First-principles data

At the PET-OMat corrected by r2SCAN+U, by classical dynamics level, BaFeO2 in P42/mmc (element: O, temperature: 1200, vacancies: 0) shows a log Dtr (or upper bound) for O in the ideal lattice from DFT-corrected MLIP MD at T = 1200 K of -5.69 cm²/s and a log10 partial ionic conductivity of oxygen at 1200 K with no defects introduced (DFT-corrected force-field MD, value or upper bound) of -0.13 S/cm.